When the Ga_Al-V_N complex in AlN (aluminum nitride) (charge -2, spin 1/2, about Cs symmetry, nucleus: N with 4 Al at 1.88 to 2.01 Å, 2.01 Å from the atom with the most spin, mean of 2 alike) is calculated with HSE, the isotropic ¹⁴N hfcc is 17.3 MHz, the ¹⁴N anisotropic hyperfine constant b (A∥ = a + 2b) is 1.35 MHz, the ¹⁴N quadrupole coupling constant e²qQ/h is 0.48 MHz, the η_Q is 0.65, the net spin within the atom's Voronoi cell is 0.033 electrons and the net s-electron spin within the atom's projector augmented-wave sphere is 0.005 electrons.

When the Mg_B-H_i complex in cubic boron nitride (charge -1, spin 1/2, about C3v symmetry, nucleus: N with 4 B at 1.56 to 1.59 Å, 3.14 Å from the atom with the most spin, mean of 3 alike) is calculated with DD-PBE0 on HSE06 geometries (remark: this charge is never the stable one), the isotropic ¹⁴N hfcc is 6.70 MHz, the ¹⁴N anisotropic hyperfine constant b (A∥ = a + 2b) is 0.21 MHz and the net spin within the atom's Voronoi cell is 0.003 electrons.